Compound & Space group & System & Functional & Remark & Result \\
\hline
Ga$_5$Al$_2$PAs$_6$ & Cm, monoclinic & Sn substitutional on Al (SnAl) (site 2 of 2), site fraction 1/6 & r2SCAN+rVV10 & doubtful & total magnetic moment per cell 0.375 μ_B; highest spin moment of any atom 0.052 μ_B \\
titanium(II) oxide & - & thin (11$\bar{2}$0)-oriented layer, approximately 8 Å thick, with Si on the outermost Ti sites & DFT-PBEsol & - & mean nearest-neighbor separation 1.995 Å; geometric thickness (center to center of the outermost atoms) 7.208 Å; distance from a substituent to the closest unsubstituted atom of the slab 1.884 Å \\
LaMnSi$_2$ & Cmcm, orthorhombic & - & DFT (LDA) & doubtful: it includes the strain energy of another functional's geometry & E$_f$ -0.61 eV per atom \\
Ga$_8$P$_5$N$_3$ & I$\bar{4}$m2, tetragonal & - & DFT-PBE & - & ρ$_{calc}$ 4.559 g/cm3; mean nearest-neighbor separation 2.139 Å; cell parameter a 7.309 Å; unit-cell edge length c 10.29 Å; mean separation ⟨d⟩ between nitrogen and its 4 closest neighbors 2.091 Å; mean separation ⟨d⟩ between phosphorus and its 4 closest neighbors 2.331 Å \\